{"compound": "Si36N22C28H54 model of a-SiCN:H at 39 at% H", "system": "reaction Si-H + HCl → Si-Cl + H2 of one molecule with one Si-H bond, at one 1.5 Å bond picked for a low product, with the attacked Si bonded to 1 H, 1 N and 2 C, and the leaving H to 1 Si, before the molecule comes", "method": "r2SCAN+rVV10", "remark": "the glass is a bond-switching model", "QTAIM charge of the attacked Si center [e]": 2.83, "atoms-in-molecules (AIM) net charge of the leaving hydrogen [e]": -0.68}